r2SCAN+U gives Cd2Fe2O7 (Fd-3m) an electron density of states mass of 7.8 m_e, an effective density of conduction states at 300 K of 5.5e+20 per cm³, a distance to the next conduction band of its spin of 0.00 eV, a distance to the conduction bottom of the other spin of 0.47 eV, a hole mass of 3.5 m_e and a hole density of states mass of 9.3 m_e.

r2SCAN+U+rVV10 predicts that TlAgFe2Br8 (C2/m) has an electron density of states mass of 13 m_e, an effective density of conduction states at 300 K of 1.1e+21 per cm³, a distance to the next conduction band of its spin of 0.00 eV, a hole mass of 3.4 m_e, a hole density of states mass of 2.5 m_e and an effective density of valence states at 300 K of 1e+20 per cm³.

r2SCAN meta-GGA gives double perovskite Ba2TmRuO6 an electron density of states mass of 1.5 m_e, an effective density of conduction states at 300 K of 4.6e+19 per cm³, a distance to the next conduction band of its spin of 0.52 eV, a hole mass of 2.6 m_e, a hole density of states mass of 3.3 m_e and an effective density of valence states at 300 K of 1.5e+20 per cm³.

r2SCAN meta-GGA predicts that TlZnGaO4 (R3m) has an electron density of states mass of 0.18 m_e, an effective density of conduction states at 300 K of 2e+18 per cm³, a distance to the next conduction band of 3.30 eV, a hole mass of 2.6 m_e, a hole density of states mass of 6.2 m_e and an effective density of valence states at 300 K of 3.9e+20 per cm³.

r2SCAN+rVV10 gives Nb3TeI3Cl4 (P3m1) an electron density of states mass of 7.0 m_e, an effective density of conduction states at 300 K of 4.6e+20 per cm³, a distance to the next conduction band of 0.63 eV, a hole mass of 11 m_e, a hole density of states mass of 20 m_e and an effective density of valence states at 300 K of 2.2e+21 per cm³.

r2SCAN+rVV10 gives KTl2CuCl5 (Ibam) an electron density of states mass of 8.5 m_e, an effective density of conduction states at 300 K of 6.2e+20 per cm³, a distance to the next conduction band of its spin of 3.43 eV, a hole mass of 1.2 m_e, a hole density of states mass of 2.1 m_e and an effective density of valence states at 300 K of 7.5e+19 per cm³.

r2SCAN+rVV10 gives Mg(IO3)2·4H2O (P2_1/c) an electron density of states mass of 3.4 m_e, an effective density of conduction states at 300 K of 1.6e+20 per cm³, a distance to the next conduction band of 0.12 eV, a hole mass of 8.6 m_e, a hole density of states mass of 9.4 m_e and an effective density of valence states at 300 K of 7.3e+20 per cm³.

r2SCAN+rVV10 predicts that C10H10N8 (P2_1/c) has an electron density of states mass of 1.7 m_e, an effective density of conduction states at 300 K of 5.7e+19 per cm³, a distance to the next conduction band of 0.25 eV, a hole mass of 3.6 m_e, a hole density of states mass of 7.8 m_e and an effective density of valence states at 300 K of 5.5e+20 per cm³.

r2SCAN meta-GGA predicts that ScTaRh2Sb2 (Pmn21) has an electron density of states mass of 1.3 m_e, an effective density of conduction states at 300 K of 3.7e+19 per cm³, a distance to the next conduction band of 0.00 eV, a hole mass of 0.70 m_e, a hole density of states mass of 1.6 m_e and an effective density of valence states at 300 K of 4.9e+19 per cm³.

r2SCAN meta-GGA predicts that PbIn2S4 (Pnma) has an electron density of states mass of 1.7 m_e, an effective density of conduction states at 300 K of 5.7e+19 per cm³, a distance to the next conduction band of 0.00 eV, a hole mass of 1.8 m_e, a hole density of states mass of 2.3 m_e and an effective density of valence states at 300 K of 8.5e+19 per cm³.

r2SCAN+rVV10 gives C4H7InO5 (Cmcm) an electron density of states mass of 0.80 m_e, an effective density of conduction states at 300 K of 1.8e+19 per cm³, a distance to the next conduction band of 0.41 eV, a hole mass of 4.9 m_e, a hole density of states mass of 4.2 m_e and an effective density of valence states at 300 K of 2.1e+20 per cm³.

r2SCAN meta-GGA gives lithium hexafluorostannate (Li2SnF6) (P-31m) an electron density of states mass of 0.81 m_e, an effective density of conduction states at 300 K of 1.8e+19 per cm³, a hole mass of 12 m_e, a hole density of states mass of 25 m_e, an effective density of valence states at 300 K of 3.1e+21 per cm³ and a distance to the next valence band of 0.00 eV.

r2SCAN+rVV10 gives Li2SrNpCl8 (P2/m) an electron density of states mass of 8.7 m_e, an effective density of conduction states at 300 K of 6.4e+20 per cm³, a distance to the next conduction band of its spin of 0.00 eV, a distance to the conduction bottom of the other spin of 0.54 eV, a hole mass of 12 m_e and a hole density of states mass of 7.0 m_e.

r2SCAN meta-GGA gives neodymium oxide fluoride (NdOF) (Pnma) an electron density of states mass of 2.5 m_e, an effective density of conduction states at 300 K of 9.8e+19 per cm³, a distance to the next conduction band of 0.07 eV, a hole mass of 1.7 m_e, a hole density of states mass of 2.8 m_e and an effective density of valence states at 300 K of 1.2e+20 per cm³.

r2SCAN+U+rVV10 gives Li2CaMoCl8 (P-1) an electron density of states mass of 5.4 m_e, an effective density of conduction states at 300 K of 3.2e+20 per cm³, a distance to the next conduction band of its spin of 1.24 eV, a hole mass of 23 m_e, a hole density of states mass of 12 m_e and an effective density of valence states at 300 K of 1.1e+21 per cm³.

r2SCAN+rVV10 predicts that C11H9Cl2N3O (P-1) has an electron density of states mass of 11 m_e, an effective density of conduction states at 300 K of 9.3e+20 per cm³, a distance to the next conduction band of 0.04 eV, a hole mass of 9.9 m_e, a hole density of states mass of 5.9 m_e and an effective density of valence states at 300 K of 3.6e+20 per cm³.

r2SCAN+rVV10 predicts that K3Sm2ErTe6 (C2/m) has an electron density of states mass of 1.3 m_e, an effective density of conduction states at 300 K of 3.9e+19 per cm³, a distance to the next conduction band of 0.22 eV, a hole mass of 0.52 m_e, a hole density of states mass of 0.99 m_e and an effective density of valence states at 300 K of 2.5e+19 per cm³.

r2SCAN meta-GGA predicts that LaYZn2As2O2 (P4mm) has an electron density of states mass of 0.35 m_e, an effective density of conduction states at 300 K of 5.3e+18 per cm³, a distance to the next conduction band of 0.35 eV, a hole mass of 0.41 m_e, a hole density of states mass of 1.8 m_e and an effective density of valence states at 300 K of 6.3e+19 per cm³.

r2SCAN meta-GGA predicts that Na3LiTh2S6 (C2/m) has an electron density of states mass of 1.5 m_e, an effective density of conduction states at 300 K of 4.8e+19 per cm³, a distance to the next conduction band of 0.24 eV, a hole mass of 3.5 m_e, a hole density of states mass of 11 m_e and an effective density of valence states at 300 K of 9.5e+20 per cm³.

r2SCAN meta-GGA predicts that Li7OsO6 (P1) has an electron density of states mass of 7.2 m_e, an effective density of conduction states at 300 K of 4.9e+20 per cm³, a distance to the next conduction band of its spin of 0.09 eV, a hole mass of 10 m_e, a hole density of states mass of 10 m_e and an effective density of valence states at 300 K of 8.4e+20 per cm³.

r2SCAN+rVV10 predicts that Cs3H2I3 (P-1) has an electron density of states mass of 0.46 m_e, an effective density of conduction states at 300 K of 7.9e+18 per cm³, a distance to the next conduction band of 0.29 eV, a hole mass of 2.5 m_e, a hole density of states mass of 6.4 m_e and an effective density of valence states at 300 K of 4.1e+20 per cm³.

r2SCAN+U gives BaYb2NiO5 (Immm) an electron density of states mass of 22 m_e, an effective density of conduction states at 300 K of 2.6e+21 per cm³, a distance to the next conduction band of its spin of 0.00 eV, a hole mass of 1.5 m_e, a hole density of states mass of 1.9 m_e and an effective density of valence states at 300 K of 6.8e+19 per cm³.

r2SCAN+rVV10 predicts that C10H10Br2N6O2Zn (P21/m) has an electron density of states mass of 5.5 m_e, an effective density of conduction states at 300 K of 3.2e+20 per cm³, a distance to the next conduction band of 0.00 eV, a hole mass of 4.6 m_e, a hole density of states mass of 7.3 m_e and an effective density of valence states at 300 K of 5e+20 per cm³.

r2SCAN meta-GGA gives NaZn(SO4)F (C2/c) an electron density of states mass of 0.51 m_e, an effective density of conduction states at 300 K of 9.2e+18 per cm³, a distance to the next conduction band of 2.46 eV, a hole mass of 3.8 m_e, a hole density of states mass of 10 m_e and an effective density of valence states at 300 K of 8.2e+20 per cm³.

r2SCAN meta-GGA predicts that Cs2NaTlF6 (Fm-3m) has an electron density of states mass of 0.80 m_e, an effective density of conduction states at 300 K of 1.8e+19 per cm³, a distance to the next conduction band of 4.43 eV, a hole mass of 15 m_e, a hole density of states mass of 30 m_e and an effective density of valence states at 300 K of 4.1e+21 per cm³.

r2SCAN+rVV10 predicts that SrPdTe (I4_1md) has an electron density of states mass of 3.5 m_e, an effective density of conduction states at 300 K of 1.6e+20 per cm³, a distance to the next conduction band of 0.00 eV, a hole mass of 0.44 m_e, a hole density of states mass of 1.3 m_e and an effective density of valence states at 300 K of 3.5e+19 per cm³.

r2SCAN+rVV10 predicts that KGdMnTe3 (Cmcm) has an electron density of states mass of 6.1 m_e, an effective density of conduction states at 300 K of 3.8e+20 per cm³, a distance to the next conduction band of its spin of 0.00 eV, a hole mass of 1.4 m_e, a hole density of states mass of 3.3 m_e and an effective density of valence states at 300 K of 1.5e+20 per cm³.

r2SCAN+rVV10 predicts that Fr2MnPo2 (Ibam) has an electron density of states mass of 0.21 m_e, an effective density of conduction states at 300 K of 2.4e+18 per cm³, a distance to the next conduction band of its spin of 0.90 eV, a hole mass of 3.8 m_e, a hole density of states mass of 6.1 m_e and an effective density of valence states at 300 K of 3.8e+20 per cm³.

r2SCAN+rVV10 predicts that C18H30Cl2O2P2PtS2 (P-1) has an electron density of states mass of 5.6 m_e, an effective density of conduction states at 300 K of 3.3e+20 per cm³, a distance to the next conduction band of 0.52 eV, a hole mass of 3.5 m_e, a hole density of states mass of 4.8 m_e and an effective density of valence states at 300 K of 2.6e+20 per cm³.

r2SCAN+U gives Ba2CuMgMn2F14 (P-1) an electron density of states mass of 8.7 m_e, an effective density of conduction states at 300 K of 6.5e+20 per cm³, a distance to the next conduction band of its spin of 0.00 eV, a distance to the conduction bottom of the other spin of 2.05 eV, a hole mass of 21 m_e and a hole density of states mass of 7.9 m_e.

r2SCAN meta-GGA predicts that CaAg(SeO4)2 (C2/m) has an electron density of states mass of 14 m_e, an effective density of conduction states at 300 K of 1.3e+21 per cm³, a distance to the next conduction band of its spin of 2.73 eV, a hole mass of 2.9 m_e, a hole density of states mass of 3.5 m_e and an effective density of valence states at 300 K of 1.7e+20 per cm³.

r2SCAN meta-GGA predicts that TlV5S8 (Cm) has an electron density of states mass of 4.9 m_e, an effective density of conduction states at 300 K of 2.7e+20 per cm³, a distance to the next conduction band of its spin of 0.03 eV, a distance to the conduction bottom of the other spin of 0.14 eV, a hole mass of 1.5 m_e and a hole density of states mass of 1.3 m_e.